First-principles data

Task: estimate the rVV10 result for AlSiTe3 in P-31m (constrained to the InSiTe3 lattice).
Answer: lowest optical phonon at the zone centre (negative if imaginary) 54.17 cm⁻¹

Task: estimate the r2SCAN+rVV10 result for ScHfRuCu in F-43m.
Answer: volume 16.5 Å³/atom

Task: estimate the HSE06+BSE result for MgTiF6 in C2/m.
Answer: binding energy of the lowest direct exciton 3.519 eV, energy of the lowest bright exciton 4.616 eV and refractive index at 589 nm with excitons 1.590

Q: What does DFT (r2SCAN) give for ScTiSnN in P-3m1?
A: The resistivity from phonons at 300 K (in the basal plane) is 17.85 μΩ cm, the resistivity from phonons at 300 K (along c) is 71.82 μΩ cm, the electron-phonon coupling constant λ is 0.331 and the electrons' mean free path at 300 K is 7.170 nm.